[Boltzmann equation in r2SCAN+rVV10] ZrMoN2 in Pnma (remark: without scattering by electrons; metallic, and in good metals electrons carry most of the heat; the lattice part leaves out scattering by electrons, so may be too high): ratio of κ_L in the most conductive direction to that in the least conductive at room temperature (Boltzmann transport, r²SCAN) = 1.53, r2SCAN BTE phonon thermal conductivity κ_ph in the direction of poorest heat conduction at room temperature = 13.84 W/mK, isotropic average of the lattice thermal conductivity tensor at room temperature (Boltzmann transport, r2SCAN meta-GGA) = 16.33 W/mK, orientationally averaged lattice contribution to the thermal conductivity for a crystallite size of 20 nm at room temperature (vdW-corrected r2SCAN) = 6.22 W/mK
[Boltzmann equation in r2SCAN+rVV10] CuAl2AsSe2 in I-4m2: ratio of κ_L in the most conductive direction to that in the least conductive at room temperature (Boltzmann transport, r²SCAN) = 2.07, r2SCAN BTE phonon thermal conductivity κ_ph in the direction of poorest heat conduction at room temperature = 5.17 W/mK, mean relative phonon linewidth at room temperature (dispersion-corrected r2SCAN) = 1.2 %, isotropic average of the lattice thermal conductivity tensor at room temperature (Boltzmann transport, r2SCAN meta-GGA) = 8.85 W/mK
[Boltzmann equation in r2SCAN] NiSeO4 in Cmcm (remark: without scattering by spins): ratio of κ_L in the most conductive direction to that in the least conductive at room temperature (Boltzmann transport, r²SCAN) = 1.41, r2SCAN BTE phonon thermal conductivity κ_ph in the direction of poorest heat conduction at room temperature = 9.69 W/mK, lattice thermal conductivity (κ_xx + κ_yy + κ_zz)/3 at room temperature in r2SCAN = 11.26 W/mK
[Boltzmann equation in r2SCAN] ordered ZnGe0.5Si0.5As2 in I-4: ratio of κ_L in the most conductive direction to that in the least conductive at room temperature (Boltzmann transport, r²SCAN) = 1.01, r2SCAN BTE phonon thermal conductivity κ_ph in the direction of poorest heat conduction at room temperature = 19.18 W/mK, mean relative phonon linewidth at room temperature (r2SCAN) = 0.5 %, isotropic average of the lattice thermal conductivity tensor at room temperature (Boltzmann transport, r2SCAN meta-GGA) = 19.34 W/mK
[Boltzmann equation in r2SCAN+rVV10] Si8Te7Se in R3m (remark: without scattering by electrons): ratio of κ_L in the most conductive direction to that in the least conductive at room temperature (Boltzmann transport, r²SCAN) = 1.37, r2SCAN BTE phonon thermal conductivity κ_ph in the direction of poorest heat conduction at room temperature = 3.29 W/mK, average κ_lat (r2SCAN+vdW, 300 K) = 4.1 W/mK
[Boltzmann equation in r2SCAN+rVV10] Hf6PtC4 in Cmcm (remark: without scattering by electrons; metallic, and in good metals electrons carry most of the heat; the lattice part leaves out scattering by electrons, so may be too high): ratio of κ_L in the most conductive direction to that in the least conductive at room temperature (Boltzmann transport, r²SCAN) = 2.45, r2SCAN BTE phonon thermal conductivity κ_ph in the direction of poorest heat conduction at room temperature = 9.02 W/mK, isotropic average of the lattice thermal conductivity tensor at room temperature (Boltzmann transport, r2SCAN meta-GGA) = 14.88 W/mK, orientationally averaged lattice contribution to the thermal conductivity for a crystallite size of 20 nm at room temperature (vdW-corrected r2SCAN) = 4.38 W/mK
[Boltzmann equation in r2SCAN] SrMn2P2 in I4/mmm (remark: without scattering by spins): ratio of κ_L in the most conductive direction to that in the least conductive at room temperature (Boltzmann transport, r²SCAN) = 2.26, r2SCAN BTE phonon thermal conductivity κ_ph in the direction of poorest heat conduction at room temperature = 2.89 W/mK, lattice thermal conductivity (κ_xx + κ_yy + κ_zz)/3 at room temperature in r2SCAN = 5.31 W/mK
[Boltzmann equation in r2SCAN] famatinite-type Cu3AsSe4 (remark: without scattering by electrons): ratio of κ_L in the most conductive direction to that in the least conductive at room temperature (Boltzmann transport, r²SCAN) = 1.23, r2SCAN BTE phonon thermal conductivity κ_ph in the direction of poorest heat conduction at room temperature = 3.64 W/mK, isotropic average of the lattice thermal conductivity tensor at room temperature (Boltzmann transport, r2SCAN meta-GGA) = 4.21 W/mK, direction-averaged κ_L (r2SCAN, 300 K, 20 nm grains) = 1.4 W/mK; vs experimental value: thermal conductivity = 1.9 W/(m K) (300 K)